First-principles data

I-42d CuAlTe2(001) on Ima2 Ba2In2O5(100) by r2SCAN+rVV10 with HSE06 band edges -> valence band offset Ev(film) − Ev(substrate) 1.25 eV, conduction band offset Ec(film) − Ec(substrate) 1.18 eV
Mo3Ti/a-SiO2 stack by DFT-r2SCAN (remark: a learned potential made the glass) -> eWF 4.01 eV, metal work function after separation from the dielectric 3.75 eV, unrelaxed work of adhesion 2.45 J m-2
3C-Ag(111)/hexagonal sodium phosphide (10-10) interface, coincidence cell 2 by r2SCAN+rVV10 -> shortest nearest-neighbour distance across the interface 2.72 Å, interfacial dipole 2.27 eV
cubic niobium-tin(100)/orthorhombic Bi2TeO6(010) interface by r2SCAN+rVV10 (remark: this method failed a lab check: work of separation) -> interface separation energy 3.68 J m-2
aluminum oxychloride/indium monoselenide bilayer by r2SCAN+rVV10 with HSE06 band edges (remark: this method failed a lab check: barrier for holes) -> valence band offset Ev(bottom layer) − Ev(top layer) 2.44 eV
P-3m1 Co2AlSi2(01-11) on I4/mmm BaO2(001) by r2SCAN+rVV10 with HSE06 band edges (remark: this method failed a lab check: a barrier's change between two metals on one substrate) -> ΦBn 2.92 eV, ΦBp 0.936 eV
two-layer V2Te3 by r2SCAN+rVV10 (remark: this method failed a lab check: work of separation) -> separation work 0.312 J m-2
CsCl-type HoRh(100)/rhombohedral germanium telluride (11-20) Schottky contact by r2SCAN+rVV10 with HSE06 band edges (remark: this method failed a lab check: a barrier's change between two metals on one substrate; 4f levels left out) -> ΦBn 0.472 eV